Computed values

| formula | space group | case | method | remark | result |
|---|---|---|---|---|---|
| Ba2VO4 | P21/c | As substituting for O (site 4 of 4), 1 in 16 | HSE | - | lattice parameter along the a axis 6.170 Å; b-axis length 7.672 Å; lattice constant c 12.15 Å; mean dopant–nearest-neighbour distance 2.261 Å; per-atom volume change ΔV/V0 6.433 % |
| In3Mg2Pd2(110) surface | C2/m | film thickness 7.8 Å | SCAN+rVV10 | doubtful: the cells may differ in a second way, such as a distortion that only some of them made, so their differences needn't come from the stated change | vacuum work function 3.88 eV |